Simulation summary

Calculations on a neutral Ge-on-Si antisite (site 1 of 2) in CaMgGe2Si2 in R3m (24-atom cell) with RPBE yield a mean density of states in a window of roughly ±0.4 eV centred on E_F of 0.203 states/eV per atom. With PBEsol, we obtain for hexagonal Cs2TiPCl in P-6m2, no. 187 a mean density of states in a window of roughly ±0.4 eV centred on E_F of 0.557 states/eV per atom, a spin polarisation of the electronic states near the Fermi level of 68.52 % and a maximum site-projected spin moment of 1.072 μ_B. With r2SCAN, we obtain for As substituting for P (As_P) in rhombohedral InP3 (indium triphosphide) in R-3m, no. 166 (8.33% As-doped) (remark: doubtful) a mean density of states in a window of roughly ±0.4 eV centred on E_F of 0.108 states/eV per atom. Calculations on I substituting for Se (I_Se) (next to 3 Hf) in trigonal ordered Hf0.5Zr0.5SeTe in P3m1, no. 156 (1 of 8 replaced) with r2SCAN (remark: doubtful) yield a mean density of states in a window of roughly ±0.4 eV centred on E_F of 0.217 states/eV per atom. Calculations on Ge substituting for Si in LaPt3Si in Pmm2 (1 in 6) with PBEsol (remark: doubtful: it relaxed to a cell whose proportions differ from the given one's by over 8%) yield a mean density of states in a window of roughly ±0.4 eV centred on E_F of 0.488 states/eV per atom. Calculations on a neutral vacant Si site (Va_Si) (next to 5 Si, 3 Ti and 2 W) in orthorhombic TiWSi4 in F222, no. 22 (calculated in a cell of 36 atoms) with r2SCAN yield a mean density of states in a window of roughly ±0.4 eV centred on E_F of 0.305 states/eV per atom. With PBEsol, we obtain for Sb substituting for Ge (Sb_Ge) in rhombohedral Co3GeSnS2 in R-3m, no. 166 (1 of 4 replaced) (remark: doubtful: the average over energy may be far from the value at the Fermi level itself, and can even change the other way) a mean density of states in a window of roughly ±0.4 eV centred on E_F of 0.607 states/eV per atom. With AM05, we obtain for anti-NiAs-type niobium(III) nitride a mean density of states in a window of roughly ±0.4 eV centred on E_F of 0.217 states/eV per atom.